Computed values

compound & space group & case & functional & result \\
\hline
Rh2ZrSn & I4/mmm & (213) surface & DFT-r2SCAN & surface energy 1.6 J/m2 \\
VTiGe & No. 139 & - & DFT-r2SCAN & volume 15 Å³/atom \\
Ta3Hg2C2 & P-3m1 & - & DFT-r2SCAN & magnetic moment 0.0 μB/atom \\
Pt$_4$Rh$_2$Si$_3$ & No. 139 & - & DFT-r2SCAN & magnetic moment 0.0 μB/atom \\